We ran DFT-r2SCAN on La3Mg3PdGe2 (P-62m) and found that its enthalpy of formation is -0.76 eV atom⁻¹.

When Ni2TiSiO6 (Pm) is calculated with r2SCAN+U, the enthalpy of formation is -2.40 eV atom⁻¹.

We ran DFT-PBEsol on Zr12Co4C11N (Pmmm) and found that its enthalpy of formation is -0.81 eV atom⁻¹.

We ran r2SCAN+rVV10 on BiIn3Te6 (Pnma) and found that its enthalpy of formation is -0.35 eV atom⁻¹.

When Mg3Be7H20 (Pc) is calculated with r2SCANh, the enthalpy of formation is -0.14 eV atom⁻¹.

When Mg3CrRu2 (I-4m2) is calculated with DFT-r2SCAN, the enthalpy of formation is 0.03 eV atom⁻¹.

When CdMnO3 (R-3c) is calculated with r2SCAN+U, the enthalpy of formation is -1.61 eV atom⁻¹.

When GaGe3N5 (Pnma) is calculated with DFT-r2SCAN, the enthalpy of formation is -0.19 eV atom⁻¹.

When Ti2Zn3Si (Cmcm) is calculated with DFT-r2SCAN, the enthalpy of formation is -0.37 eV atom⁻¹.

We ran r2SCAN+U on ZrTiO3 (Ibca) and found that its enthalpy of formation is -3.26 eV atom⁻¹.

When Mo3TcC2 (P21) is calculated with DFT-r2SCAN, the enthalpy of formation is -0.08 eV atom⁻¹.

We ran DFT-r2SCAN on YV5Co3 (Pmma) and found that its enthalpy of formation is -0.08 eV atom⁻¹.

We ran r2SCAN+rVV10 on ThCu5Sb3 (P21/m) and found that its enthalpy of formation is -0.22 eV atom⁻¹.

We ran r2SCAN+rVV10 on SnIrTeSe6 (R-3) and found that its enthalpy of formation is -0.29 eV atom⁻¹.

When Li4Cu3NiO7F (R3m) is calculated with r2SCAN+U, the enthalpy of formation is -1.42 eV atom⁻¹.

We ran DFT-r2SCAN on Ca3(O3)(SeO3)3 (P1) and found that its enthalpy of formation is -1.55 eV atom⁻¹. In experiments on CaSeO4 (phase not stated), the formation enthalpy is -265.25 kcal/mol (298 K).

When Er2Al3N5 (Pca21) is calculated with DFT-r2SCAN, the enthalpy of formation is -1.75 eV atom⁻¹.

When Li2NiN (P6/mmm) is calculated with DFT-r2SCAN, the enthalpy of formation is -0.38 eV atom⁻¹.

We ran r2SCAN+rVV10 on Ni4Bi2S (P1) and found that its enthalpy of formation is -0.09 eV atom⁻¹.

When Nb5O7 (P4/mmm) is calculated with DFT-r2SCAN, the enthalpy of formation is -2.48 eV atom⁻¹.

When CaZn3S4 (P3m1) is calculated with DFT-r2SCAN, the enthalpy of formation is -1.25 eV atom⁻¹.

We ran r2SCAN+U on Mg6MnV2O9 (C2/m) and found that its enthalpy of formation is -2.72 eV atom⁻¹.

We ran DFT-r2SCAN on Ni5B3 (P-1) and found that its enthalpy of formation is -0.28 eV atom⁻¹.

We ran DFT-r2SCAN on Th2TaOs5O2 (I4/mmm) and found that its enthalpy of formation is -1.08 eV atom⁻¹.